formula  space group  case  method  remark  net spin moment [Bohr magnetons per atom]  expt.
Ba2TiRuO6  Fm-3m  initial space group I4/m  r²SCAN  doubtful  0.20  -
Sr2RuNbO6  P4/mmm  -  GGA-PBEsol  -  0.11  -
cubic LaCoO3  Pm-3m  pressurized to 5 GPa  HSEsol  doubtful  0.00  LaCoO3 (perovskite, pseudocubic): saturation moment per atom 0.7 μB (10 K, per Co, at 25 kOe in plane; epitaxial film, tensile-strained on SrTiO3/Si(100), SQUID magnetometry)
Ba2RuNbO6  P4/mmm  -  LDA (VWN)  -  0.00  -